Simulation summary

Task: estimate the HSE06+D3(BJ) result for a S-for-N substitution (site 1 of 2) in CoN2O2I [#62] (1 in 16).
Answer: net μ_spin per cell 1 μB

Task: estimate the WC result for a neutral vacant F site (site 3 of 3) in CsSc2F7 [#65] (30-atom cell, from the pure elements) (remark: doubtful: it includes the strain energy of another functional's geometry).
Answer: defect formation enthalpy ΔH_f 5.98 eV

Task: estimate the HSE06 result for the HgZn3Se4(11-20) surface [#156] (8.1 Å film).
Answer: surface energy σ 0.21 J/m²

Q: What does HSE06 give for the Nb2Co3Al(10-10) surface [#194] (12.6 Å film)?
A: The theoretical energy gap is 0.00 eV.

Q: What does PBEsol give for an As-for-S substitution in MgS [#136] (1 in 16)?
A: The net μ_spin per cell is 0.997 μB and the highest spin moment of any atom is 0.323 μB.

Task: estimate the r2SCAN result for Y4HfZrC6 [#12].
Answer: average nearest-neighbor distance around Zr (CN = 6) 2.373 Å and average nearest-neighbor distance around Hf (CN = 6) 2.352 Å

Task: estimate the rVV10 result for V substituting for Mo (site 1 of 3) in WMo3SSe7 [P3m1] (1 in 12).
Answer: substitutional energy 0.02 eV

Q: What does PBEsol give for a Hg-for-Au substitution (next to 1 Au, 1 In and 6 Sn) in Au2InSn3 [#187] (1 in 12) (remark: doubtful)?
A: The substitutional energy is 0.54 eV.

Task: estimate the PBEsol result for neutral interstitial Al in Zr12InAl3 [#123] (32-atom cell).
Answer: mean density of states in a window of roughly ±0.4 eV centred on E_F 0.871 states/eV per atom

Task: estimate the r2SCAN result for NbMo3Co3 [#187].
Answer: polycrystalline transverse sound velocity 3.689 km s⁻¹ and Θ_D (elastic) 515.3 K

Q: What does LDA give for VReMoO8 [#156]?
A: The theoretical energy gap is 0.00 eV.

Q: What does HSE06 give for Pb2CdS2Se [#1] (remark: doubtful)?
A: The electron effective mass m* is 0.26 m0.